Simulation summary

triclinic OsP$_{3}$O$_{9}$ (No. 2); r²SCAN; first-neighbor distance r(P–O) 1.49 Å; first-neighbor distance r(Os–O) 2.04 Å
tetragonal Ac$_{2}$MnO$_{2}$Se$_{2}$ (No. 115); r²SCAN; first-neighbor distance r(Ac–O) 2.46 Å; first-neighbor distance r(Mn–Se) 2.56 Å